Simulation summary

r2SCAN run on Cs2PdPt2Se4 (space group Fmmm) finished: average distance between Pt and its 4 nearest neighbours = 2.474 Å